Ta3Sn (Pm-3m) | WC (remark: doubtful: the cell is unstable against strain in DFT) | elastic tensor component C11: 168.7 GPa | elastic tensor component C12: 198.9 GPa | elastic tensor component C44: 96.85 GPa